{"compound": "N on O's site with added H near the interface of amorphous Al2O3 on amorphous In3GaZn2O8", "system": "2.4 Å into the amorphous In3GaZn2O8 from interface 1", "method": "HSE06", "remark": "one site in one model; not checked against measurements", "binding energy (positive if bound) relative to a free H atom (charge 0 before and after) [eV]": 4.77, "binding energy (positive if bound) relative to a free H atom (Fermi level at the CBM of amorphous In3GaZn2O8) [eV]": 4.65}